DFT results

Compound  System  Method  Remark  O K-edge XANES onset energy at σ = 0.25 Mb [eV]  E<sub>centroid</sub> (O K-edge XAS, 528–548 eV) [eV]  Oxygen K-edge absorption peak energy (1st of 3 peaks) [eV]  O K-edge absorption peak energy (2nd of 3 peaks) [eV]  Energy of the 3rd of 3 peaks in the O K-edge XAS spectrum [eV]
amorphous InGaZnO4 of low density (4.75 g/cm³)  O atom (neighbours Ga at 1.82 Å (which has 4 O), In at 2.19 Å (5 O), In at 2.22 Å (5 O)), defect-free, quenched sample 4, 1 eV broadening, energy scale calibrated to ZnO's measured peak  r2SCAN with a full core hole  such values missed their lab check; a learned potential made the glass  531.64  538.26  532.9  535.7  543.0